ScTe5 [Cmcm, #63]
functional: r2SCAN+rVV10
N(EF) with SOC: 0.27 per eV per atom

HfPt6Zn [P4/mmm, #123]
functional: DFT-r2SCAN
N(EF) with SOC: 0.69 per eV per atom
cohesive energy Ec including the spin-orbit interaction: 5.57 eV/atom

CoPt9In2 [P4/mmm, #123]
functional: DFT-r2SCAN
N(EF) with SOC: 0.74 per eV per atom

Y4CoPt [C2/c]
functional: DFT-r2SCAN
N(EF) with SOC: 0.68 per eV per atom
cohesive energy Ec including the spin-orbit interaction: 4.82 eV/atom

Ta6NbAl [Pm-3, #200]
functional: DFT-r2SCAN
N(EF) with SOC: 0.73 per eV per atom
cohesive energy Ec including the spin-orbit interaction: 6.96 eV/atom

CaLa2Au2 [P4/mbm, #127]
functional: DFT-r2SCAN
N(EF) with SOC: 1.20 per eV per atom

AuRhTe4 [P2/m]
functional: r2SCAN+rVV10
N(EF) with SOC: 0.25 per eV per atom

BaAgAu2Zn [I-4m2, #119]
functional: DFT-r2SCAN
N(EF) with SOC: 0.44 per eV per atom

Ta2ZnAl [Amm2, #38]
functional: DFT-r2SCAN
N(EF) with SOC: 0.46 per eV per atom
cohesive energy Ec including the spin-orbit interaction: 5.19 eV/atom

Ca2MgSn [Fm-3m, #225]
functional: DFT-r2SCAN
N(EF) with SOC: 0.36 per eV per atom

Ca5Pt2Sb [I4/mcm]
functional: DFT-r2SCAN
N(EF) with SOC: 0.55 per eV per atom

MgAu2Al [P4/mmm, #123]
functional: DFT-r2SCAN
N(EF) with SOC: 0.25 per eV per atom

LaNiSn [C2/m, #12]
functional: DFT-r2SCAN
N(EF) with SOC: 0.71 per eV per atom

LaAcI4 [P2/m, #10]
functional: r2SCAN+rVV10
N(EF) with SOC: 0.71 per eV per atom

CaAuAl4 [Cmcm, #63]
functional: DFT-r2SCAN
N(EF) with SOC: 0.24 per eV per atom

Hf3Zr3VBi2 [P-62m, #189]
functional: DFT-r2SCAN
N(EF) with SOC: 0.45 per eV per atom

Ni2Ir [P-3m1]
functional: DFT-r2SCAN
N(EF) with SOC: 1.15 per eV per atom
cohesive energy Ec including the spin-orbit interaction: 5.13 eV/atom

MnTiTe4 [P2/m, #10]
functional: r2SCAN+rVV10
N(EF) with SOC: 0.42 per eV per atom

HfTi2Ni3PdAs4 [Pm]
functional: DFT-r2SCAN
N(EF) with SOC: 0.18 per eV per atom

TaCr4Ga [F-43m, #216]
functional: DFT-r2SCAN
N(EF) with SOC: 0.40 per eV per atom

Sr2Zn4Ga3Sn [P-4m2, #115]
functional: DFT-r2SCAN
N(EF) with SOC: 0.33 per eV per atom

ScTaCoRu [P4mm, #99]
functional: DFT-r2SCAN
N(EF) with SOC: 0.49 per eV per atom
cohesive energy Ec including the spin-orbit interaction: 6.02 eV/atom

Ag2BiTe3 [Cmcm, #63]
functional: r2SCAN+rVV10
N(EF) with SOC: 0.50 per eV per atom

Lu2Au2In [P4/mbm, #127]
functional: DFT-r2SCAN
N(EF) with SOC: 0.48 per eV per atom

TaNiCu2 [Pmmn, #59]
functional: DFT-r2SCAN
N(EF) with SOC: 0.50 per eV per atom
cohesive energy Ec including the spin-orbit interaction: 5.03 eV/atom

beta-Cu3Sb
functional: DFT-r2SCAN
N(EF) with SOC: 0.25 per eV per atom

ZrPtAuIn [F-43m]
functional: DFT-r2SCAN
N(EF) with SOC: 0.46 per eV per atom

HfZrFe [C2/m, #12]
functional: DFT-r2SCAN
N(EF) with SOC: 0.79 per eV per atom
cohesive energy Ec including the spin-orbit interaction: 5.39 eV/atom

Y2AuZn3 [Fmmm, #69]
functional: DFT-r2SCAN
N(EF) with SOC: 0.58 per eV per atom

Ba3In9Bi2 [Immm]
functional: DFT-r2SCAN
N(EF) with SOC: 0.42 per eV per atom

YScRuIr [F-43m]
functional: DFT-r2SCAN
N(EF) with SOC: 0.44 per eV per atom
cohesive energy Ec including the spin-orbit interaction: 5.85 eV/atom

TaVB [Pnma, #62]
functional: DFT-r2SCAN
N(EF) with SOC: 0.55 per eV per atom
cohesive energy Ec including the spin-orbit interaction: 6.76 eV/atom